CaUSi4 (space group I-4m2, tetragonal), superlattice, 1/1 stacking by PET-OMat-S (machine-learned potential) => V/N 18.9 Å3/atom